Within r2SCAN meta-GGA, a Rh-on-Hf substitution in m-HfO2 (spin state with total moment 0 μB for defect charge -1 and 1 μB for defect charge -2) (remark: such values missed their lab check) is found to have an E_rel (q = -1, from the q = -2 geometry) of 1.34 eV, a HR factor, q = -1, starting at the q = -2 geometry of 33, a ħΩ (charge -1, -1/-2 configuration coordinate) of 36 meV, an E_rel (q = -2, from the q = -1 geometry) of 1.10 eV, a HR factor, q = -2, starting at the q = -1 geometry of 32 and a ħΩ (charge -2, -1/-2 configuration coordinate) of 29 meV.